DFT results

r2SCAN + a Boltzmann-Landauer line model gives a polycrystalline C54 TiSi2 interconnect line with no liner (aspect ratio of 2, T = 295 K, totally diffuse walls, grain length matching line width) (remark: not checked against measurements; some of the line model's inputs missed their lab checks) a resistivity from phonon scattering of 11.0 μΩ cm, a resistivity added by wall scattering (10 nm wide trench) of 9.11 μΩ cm, a resistivity added by wall scattering (20 nm wide trench) of 4.41 μΩ cm, a resistivity added by grain-boundary scattering (10 nm wide trench) of 20.6 μΩ cm and a resistivity added by grain-boundary scattering (20 nm wide trench) of 10.3 μΩ cm.

r2SCAN + a Boltzmann-Landauer line model predicts that a polycrystalline hcp Ru interconnect line with no liner (aspect ratio of 2, T = 295 K, totally diffuse walls, grain length matching line width) (remark: not checked against measurements; some of the line model's inputs missed their lab checks; the functionals differ widely on the bulk resistivity) has a resistivity from phonon scattering of 6.45 μΩ cm, a resistivity added by wall scattering (10 nm wide trench) of 3.63 μΩ cm and a resistivity added by wall scattering (20 nm wide trench) of 1.77 μΩ cm.